Simulation summary

compound; symmetry; method; result
Ca3Mg7Sn4; C2/m; r²SCAN; incompressibility 43 GPa
Ca3Al8RhO16; Cm, monoclinic; PBE0; volume 10.2 A^3/atom
W3MoSe8; P-6m2, hexagonal; r2SCAN+D4; "volumetric mass density 8.50 g cm⁻³; formation energy ΔEcp relative to the most competing phases 2 meV/atom"
Rb2CN2; C2/m; r²SCAN; "ε_STH − ε_VBM 1.15 eV; STH binding energy 0.473 eV"